DFT results

Calculations on interstitial C in zinc-blende AlAs in F-43m (with the pure elements as reservoirs) with r2SCAN with HSE06 band edges (remark: a lower state may be missing; not checked against measurements) yield a formation energy with Fermi level in mid gap of 4.45 eV and a most stable charge with Fermi level in mid gap of 0.00 e. With r2SCAN+rVV10//rev-vdW-DF2, we obtain for Mo(cyclo[CCHCHCHCH])Cp adsorbed on Si-terminated Mo5Si3(110) (remark: the same calculation in rev-vdW-DF2 missed its lab check) a formation energy (against Mo(s), CH4(g) and H2(g)) of 11.01 eV. Calculations on the nickel vacancy on the Al/Ni-terminated (110) face of NiAl in the CsCl structure (ideal bulk-truncated surface) with RPBE + transition-state theory with r2SCAN vibrations (remark: the same calculation in r2SCAN missed its lab check on pure metals' adatoms) yield a log10 of the defect's own diffusion coefficient in cm²/s at 300 °C (along [001]) of -17.3, a log10 of the surface mass-transport diffusivity δD in cm³/s at 100 °C (along [001], stoichiometric crystal) of -43.4, a log10 of the surface mass-transport diffusivity δD in cm³/s at 300 °C (along [001], stoichiometric crystal) of -31.4 and a log10 of the surface mass-transport diffusivity δD in cm³/s at 400 °C (along [001], stoichiometric crystal) of -28.0. With B3LYP-D4/C-PCM, we obtain for the third transition state in the aqueous cleavage of the Si-O bond of Si(OSi(OH)3)2F-OSi(OH)3 (a cluster model of SiO2) by water (3 further explicit waters, in pure water, associative path; at this point: H transfer) a Si-O distance (bond to the leaving group) of 1.862 Å and a magnitude of the imaginary frequency of 636 cm-1. Calculations on missing oxygen atom in amorphous In-Ga-Zn oxide with In, Ga and Zn in the atomic ratio 2:3:1 (174-atom model no. 8, EF = E_CBM, chemical potential from ½O₂) with r2SCAN meta-GGA (remark: a learned potential made the glass; not checked against measurements; corrected for the glass's own relaxation) yield a lowest formation energy plus long-range migration barrier (charge +2) of 3.22 eV. Calculations on wurtzite AlN with Sc on 33.3% of the cation sites ((0001) film at -1% biaxial strain, one quasi-random Al32Sc16N48 cell, single domain) with DFT (PBEsol) (remark: not checked against measurements) yield a piezoelectric constant d33,f of a clamped film (along its normal) of 10.71 pm/V. With PBE0-D3(BJ)//ωB97X-D3(BJ), we obtain for gaseous Zn(NiPr2)⁺ (triplet, cation of: (diisopropylamido)zinc) (remark: the singlet is spin-contaminated, so the true gap may differ much; a ground state's spin is unsure; the ion is at best metastable) an electronic energy of the singlet relative to the triplet of 0.09 eV. Calculations on a single gas-phase pair of neutral Ru and Bi atoms (lowest state found, impact parameter b = 0, vs. Ecm) with scalar-relativistic MP2 (remark: not checked against measurements) yield a distance of closest approach (at 300 eV) of 1.009 Å. Calculations on gaseous Zn(OH) (name: hydroxozinc) with PBE0-D3(BJ)//ωB97X-D3(BJ) (remark: not checked against measurements) yield a vertical ionization energy of 8.78 eV, an adiabatic ionization energy of 8.72 eV, a vertical electron affinity of 1.37 eV, an adiabatic electron affinity of 1.47 eV and an anion vertical detachment energy of 1.58 eV. Calculations on tBuOH adsorbed on α-cristobalite SiO2(101) with 4.9 single silanols per nm² (adsorbed without dissociation, 0.61/nm²) with HSE06-D3//r2SCAN+rVV10 (remark: the same calculation in r2SCAN+rVV10 missed its lab check) yield an adsorption energy (negative if bound) of -0.97 eV. Calculations on the etch step ClF3(g) → ClF (on 1 N) + 2 F (each on 1 Al) (ClF3 breaking its Cl-F bond) on uncovered AlN (101̄0) crystal face (periodic slab with a lateral area of 0.93 nm²) with r2SCAN+rVV10 (remark: charges from the smooth valence density) yield a total Bader charge of the atoms that came from the gas (with the products adsorbed) of -1.69 e. With optB88-vdW//rev-vdW-DF2, we obtain for the SiF₂N(CH₃)₂ adsorbate on (021)-oriented C49 TiSi₂ terminated by its Si plane (lattice constants a < c < b) (remark: the same calculation in rev-vdW-DF2 missed its lab check) a formation energy (against CH4(g), NH3(g), SiH4(g), HF(g) and H2(g)) of -2.27 eV. Calculations on Al5Mo in R-3c (r2SCAN structure) with r2SCAN with spin–orbit coupling + Boltzmann transport with a constant mean free path (remark: the same calculation in r2SCAN missed its lab check) yield an apparent carrier density from the size of the mean Hall coefficient at 295 K of 1.67 ×10²² cm⁻³ and a Hall mobility at 295 K per nm of mean free path of 1.75 cm²/(V s). With rev-vdW-DF2, we obtain for the reaction RuF5* + Si* → RuF4* + SiF* on Ru(0001) (remark: this method missed its lab check) an activation barrier from the separately adsorbed reactants of 0.45 eV. With DFT-LDA, we obtain for a perovskite SrTiO₃ supercell of 8 formula units with 1 Ti replaced by Y and 1 H added interstitially (stress-free P1 cell, most stable ordering found, pseudocubic frame with a ≤ b ≤ c) (remark: not checked against measurements; omits the quantum motion that keeps real SrTiO3 non-polar; includes local shifts around the defects) a mean polar displacement of Ti along a of 0.057 Å, a mean polar displacement of Ti along b of 0.035 Å and a mean polar displacement of Ti along c of 0.121 Å. With scalar-relativistic Hartree-Fock, we obtain for a single gas-phase pair of neutral Rh and I atoms (lowest-energy state found, classical scattering from the repulsive branch, as a function of c.m. collision energy) (remark: not checked against measurements) a momentum-transfer cross section (at 100 eV) of 5.49 Å², a momentum-transfer cross section (at 300 eV) of 3.57 Å², a momentum-transfer cross section (at 1000 eV) of 1.99 Å² and a momentum-transfer cross section (at 3000 eV) of 1.08 Å². Calculations on layered hexagonal (held flat) ZnO with Li on 4.17% of the cation sites and In on 4.17% of the cation sites (stress-free, one quasi-random Zn44Li2In2O48 cell) with r2SCAN meta-GGA (remark: not checked against measurements) yield a lattice constant a of 3.430 Å and a lattice constant c of 4.480 Å. With PBEsol (partly with r2SCAN force constants) + T-matrix and Boltzmann transport, we obtain for substitutional germanium on the carbon site in 4H-carborundum (4H polytype, hexagonal carbon site, q = +2, 2 unpaired spins, without phonon-carrier scattering, defect density 1e20 cm⁻³, orientation-averaged) (remark: the same calculation in r2SCAN missed its lab check on dopants that give free carriers; the defect's scattering is probably a little low; leaves out scattering by the defect's spin or reorientation; rough, as its electronic state depends on the k-points; the force constants are rough; sensitive to a small gap between the defect's levels) a lattice thermal conductivity at 300 K (with only the defect's force-constant change) of 98.7 W/(m K). Calculations on an O atom (bonded to 3 Ga; 3.39 Å from the defect) at interstitial H (charge +1; as a hydroxyl; nearest metals Ga at 2.4 Å, Ga at 2.5 Å, Ga at 2.6 Å, Ga at 2.7 Å and Ga at 3.2 Å) in amorphous Ga2O3 with HSE06 on r2SCAN geometries (remark: such values missed their lab check; a learned potential made the glass) yield a quadrupole coupling C_Q of ¹⁷O of 4.69 MHz. Calculations on the recoil ejection of SiCl from the surface of Cl/Si(100) at a coverage of 1.7 nm⁻² (substrate initially bare with p(2×2) buckled dimers) (9.227 eV of recoil energy imparted along the outward normal to the entire SiCl moiety, attached via 3 Si–Si bonds with its Si lying 1.93 Å beneath the topmost atom, 1.18 nm² simulation cell, 0 K, single run) with r2SCAN molecular dynamics yield a rise of the SiCl (at 9.84 fs) of 0.51 Å, a rise of the SiCl (at 20.49 fs) of 1.01 Å, a rise of the SiCl (at 34.32 fs) of 1.55 Å, a rise of the SiCl (at 50.8 fs) of 2.07 Å, a rise of the SiCl (at 68.78 fs) of 2.55 Å and a rise of the SiCl (at 90.39 fs) of 3.01 Å. Calculations on O⁻ formation from gaseous MoOF₄ by electron-induced ion-pair dissociation, leaving MoF₄⁺ with PBE0-D3(BJ)//ωB97X-D3(BJ) (remark: not checked against measurements) yield a thermochemical threshold energy at 0 K of 13.75 eV. With B2GP-PLYP-D3(BJ)//ωB97X-D3(BJ), we obtain for the gas-phase dissociation SnMeI → SnMe + I (remark: not checked against measurements) a bond dissociation energy at 0 K of 2.87 eV. With ωB97M-V/C-PCM//B3LYP-D4, we obtain for the process NH₂OH + Si(NH₂)₄ → NH₃ + Si(NH₂)₃(ONH₂) in the aqueous phase (solutes in molecular (undissociated) form, 1 M in pure water, implicit solvation only) (remark: checked against only a few measurements) a Gibbs energy of reaction at 25 °C of -39.5 kJ/mol. With LAK on r2SCAN geometries, we obtain for In-site-doped In₂O₃ (Ia-3) with [La]/([La] + [In]) = 3.12% (9.5×10²⁰ cm⁻³) (periodically repeated neutral dopants, site with 6 O neighbors and point symmetry 2, r2SCAN lattice constants of the pristine host, no SOC) (remark: not checked against measurements; another form is close in energy, and other methods may prefer it) a band velocity relative to the undoped band's (corrected for the array's band folding, conduction band, at the level that one electron per dopant would reach) of 0.98, a spectral weight kept by the unfolded band (conduction band, at the level that one electron per dopant would reach) of 96 %, a share of the band on La (conduction band, at the level that one electron per dopant would reach) of 0.4 % and a share of the band on the replaced atom before doping (conduction band, at the level that one electron per dopant would reach) of 1.7 %. With RPBE, we obtain for a single Mo adatom on Mo(110) with Ag in a quarter of its top layer (remark: the same calculation in r2SCAN+rVV10 missed its lab check on metal adatoms; the added element's arrangement is assumed) an adsorption energy from the free atom (negative if bound) of -4.680 eV. Calculations on substitutional boron on the scandium site in cubic scandium(III) oxide (at the 24d position, 6 × O at ⟨d⟩ = 2.12 Å) with r2SCAN with HSE06 band edges + a polaron self-interaction correction (remark: the host's gap may be too narrow; the carriers probably lie mostly on the host's atoms) yield a transition level above valence band (+1/0) of 1.25 eV and a transition level below conduction band (+1/0) of 4.44 eV. Calculations on the reaction C4H9S* → C4H8 + SH* at a full inhibitor layer of butanethiol (bound by BuSH → C4H9S* + ½ H2; 5.6 per nm²) on bare TiN(100) (1.78 nm² cell) with transition-state theory on optB88-vdW//r2SCAN+rVV10 (remark: r2SCAN+rVV10 missed its lab check on layers' densities and losses; the loss may only thin the layer; with estimated vibrations) yield a log10 of the net rate per site in s⁻¹, ignoring competing reactions (150 °C) of -16.7, a log10 of the net rate per site in s⁻¹, ignoring competing reactions (250 °C) of -10.9, a log10 of the net rate per site in s⁻¹, ignoring competing reactions (350 °C) of -7.0 and a log10 of the net rate per site in s⁻¹, ignoring competing reactions (450 °C) of -4.1. With r2SCAN-D4//ωB97X-D3(BJ), we obtain for the gas-phase dissociative ionization e⁻ + Mo(iPrCp)2H → Mo(iPrCp)2 + H⁺ + 2 e⁻ (remark: not checked against measurements) a thermochemical threshold energy at 0 K of 16.24 eV. With ωB97M-V without VV10//ωB97X-D3(BJ), we obtain for gaseous Sn(SiMe3)Cl3 (name: trichloro(trimethylsilyl)tin) a dipole moment of 6.00 D. With r2SCAN+rVV10, we obtain for P21/c Hf₀.₅Zr₀.₅O₂ with 9.38% of the cations replaced by Y and 9.38% by P (stress-free, Hf₁₃Zr₁₃Y₃P₃O₆₄ SQS supercell, one configuration) (remark: not checked against measurements; a more distorted form of the stress-free monoclinic phase is lower) a mean optical permittivity of 4.49. Calculations on a surface Hf atom (bonded to 6 O, and to O of the adsorbate; 1.6 Å below the adsorbate-free surface's top heavy atom) beside reacted acetic acid (split into C2H3O2 (on Hf) and H (on N)) on aminated monoclinic HfO2(001), with 3.8 bridging NH2 and 3.8 bridging OH per nm² (coverage 0.95 per nm²) with r2SCAN on r2SCAN+rVV10 geometries (remark: the surface is metastable, as it has a lower form; other products may be lower) yield a Bader charge of Hf (ground state) of 2.65 e and a Bader charge of Hf (with the core hole, counting its charge) of 2.79 e. With ωB97M-V//ωB97X-D3(BJ), we obtain for the gas-phase dissociative electron attachment e⁻ + SiMe2(NiPr2) → SiMe(NiPr2)⁻ + CH3 (remark: not checked against measurements) a thermochemical threshold energy at 0 K of 2.21 eV.